DFT results

formula  space group  case  method  mean nearest-neighbour distance [Å]  smallest first-neighbour distance of bismuth [Å]  d_max from Bi to its first coordination shell [Å]
Zn3Bi2S2Cl8  C2/m  -1.5% (001) biaxial strain, out-of-plane dimension fixed  PBE+D3(BJ)  2.539  2.664  3.030